{"formula": "tetragonal SnZn4Au3Ca2", "sg": "P-4m2", "case": "neutral interstitial B atom (B_i), 30-atom supercell", "xc": "DFT (r2SCAN)", "maximum displacement of a host atom from its unrelaxed position [Å]": 1.472}
{"formula": "tetragonal GaIr2W", "sg": "P4/mmm", "case": "(110) face, 4.0 Å thin film", "xc": "DFT (PBEsol)", "DOS within ~0.2 eV of EF [states/eV per atom]": 0.932}
{"formula": "tetragonal GaRb4I5", "sg": "I4", "case": "(100) face, 22.5 Å thin film", "xc": "DFT (r2SCAN)", "surface energy [J/m²]": 0.12}
{"formula": "SrNiSi3", "sg": "I4mm", "case": "(100) surface, 12.4 Å film", "xc": "DFT (r2SCAN)", "remark": "doubtful", "DOS within ~0.2 eV of EF [states/eV per atom]": 0.327}
{"formula": "Pd6NiAl2", "case": "(001) film, about 12 Å thick ({110} on the underlying tetragonal axes)", "xc": "DFT (PBEsol)", "vacuum work function [eV]": 4.94}
{"formula": "tetragonal Al3Ir4Hf", "sg": "P4/mmm", "case": "neutral Al-on-Hf antisite (AlHf), 32-atom supercell", "xc": "DFT (r2SCAN)", "mean radial shift ⟨Δr⟩ of the defect's first neighbours (negative if inward) [Å]": -0.057, "maximum displacement of a host atom from its unrelaxed position [Å]": 0.069}
{"formula": "tetragonal Al2Rh2Ca", "sg": "P4/nmm", "case": "neutral Rh vacancy (VRh) (5-fold site), 30-atom supercell", "xc": "vdW-DF2", "DOS within ~0.4 eV of EF [states/eV per atom]": 0.405}
{"formula": "InAl5As6", "sg": "C2", "case": "neutral As interstitial, 48-atom cell", "xc": "HISS", "remark": "doubtful", "computed widest band gap in the vicinity of the Fermi level [eV]": 0.863}
{"formula": "tetragonal Ag5Y4Mg", "sg": "P4/mmm", "case": "neutral Ag self-interstitial (Ag_i), 40-atom supercell", "xc": "rMS-RPBEl", "DOS within ~0.4 eV of EF [states/eV per atom]": 0.630}
{"formula": "orthorhombic InCo3Y3", "sg": "Cmcm", "xc": "r²SCAN+rVV10", "DOS within ~0.4 eV of EF [states/eV per atom]": 0.835, "spin polarization ratio near the Fermi energy [%]": -25.63, "largest single-site spin moment (m_max) [μB]": 1.277}
{"formula": "monoclinic Ag3Ni2PtO6", "sg": "C2/m", "case": "neutral Ag vacancy (VAg) (site 1 of 2), 36-atom supercell", "xc": "DFT (r2SCAN)", "mean radial shift ⟨Δr⟩ of the defect's first neighbours (negative if inward) [Å]": 0.112, "maximum displacement of a host atom from its unrelaxed position [Å]": 0.173}
{"formula": "rhombohedral OsLi4H6", "sg": "R-3c", "case": "neutral Os vacancy (VOs), 44-atom simulation cell, with respect to the elemental phases", "xc": "PET-OMat-S (machine-learned potential)", "defect formation enthalpy ΔHf [eV]": 3.71}
{"formula": "Bi3Sb3Se2Te7", "sg": "P1", "case": "neutral Bi interstitial, 30-atom cell, from the pure elements", "xc": "rVV10", "defect formation enthalpy ΔHf [eV]": 1.56}
{"formula": "tetragonal NbTa2TiC4", "sg": "I-4m2", "case": "(100) face, 6.6 Å thin film", "xc": "DFT (PBEsol)", "DOS within ~0.2 eV of EF [states/eV per atom]": 0.307}
{"formula": "Cs4CuAg3O4", "sg": "Fmm2", "xc": "vdW-DF3-opt1", "volume [Å³ per atom]": 25.3}
{"formula": "monoclinic NiPd3Se8", "sg": "C2/m", "case": "S replacing Se (SSe) (site 2 of 3), substitution level 1/24", "xc": "DFT-LDA", "DOS within ~0.4 eV of EF [states/eV per atom]": 0.419}
{"formula": "NiCu8", "sg": "I4/mmm", "case": "(001) surface, 5.3 Å film", "xc": "hybrid DFT (HSE06)", "remark": "doubtful", "DOS within ~0.2 eV of EF [states/eV per atom]": 0.276}
{"formula": "rhombohedral Pt3NiCaO8", "sg": "R-3m", "case": "neutral Ni-on-Pt antisite (NiPt), 26-atom supercell", "xc": "r²SCAN+rVV10", "net μ_spin per cell [μB]": 4, "largest single-site spin moment (m_max) [μB]": 1.700}
{"formula": "Y2Au", "sg": "Pnma", "xc": "DFT (PBEsol)", "DOS within ~0.4 eV of EF [states/eV per atom]": 0.858}
{"formula": "orthorhombic LiO2", "sg": "Pbca", "case": "(001) face, 11.0 Å thin film", "xc": "DFT (PBEsol)", "computed lowest direct band-gap energy E_dir [eV]": 0.376}
{"formula": "monoclinic Hg3Pb3SeTe5", "sg": "Cm", "xc": "DFT (PBEsol)", "harmonic mean of the directional hole effective masses [m_e]": 0.452}
{"formula": "In5AlSb6", "sg": "P-4m2", "case": "As substituting for Sb (site 2 of 3), 1 in 24", "xc": "DFT (r2SCAN)", "substitution energy [eV]": -0.24}
{"formula": "orthorhombic ReMoS4", "sg": "Pmmn", "case": "ultrathin sheet, layer number N = 1", "xc": "rev-vdW-DF2", "cleaving energy [J/m²]": 0.43}
{"formula": "trigonal Zr2N2Te", "sg": "P-3m1", "xc": "DFT (r2SCAN)", "DOS within ~0.4 eV of EF [states/eV per atom]": 0.108}